DFT results

| Compound | System | Method | Remark | Log10 of the reaction probability per collision from the gas (300 °C, if the layer doesn't block it) |
|---|---|---|---|---|
| Mo((CH3)3CN)2(N(CH3)2)2* dissociating to Mo(CH3C(CH2)(CH3)N)((CH3)3CN)(N(CH3)2)2* + H* on Mo(321) with θ(O) = 7.8 nm⁻² | slab cell with a surface area of 1.67 nm² | harmonic transition-state theory on optB88-vdW//rev-vdW-DF2 | the same calculation in rev-vdW-DF2 missed its lab check on clean surfaces' barriers; the layer rearranges into a higher form than its reference, and a lower one may exist; may be too fast, as any rise to the separated fragments isn't counted | 0.0 |
| the reaction Ru(CO)5* → Ru(CO)4* + CO* on Ru(0001) precovered with 7.5 H per nm² | 1.59 nm² cell | harmonic transition-state theory on RPBE//rev-vdW-DF2 | may be too fast, as any rise to the separated fragments isn't counted | 0.0 |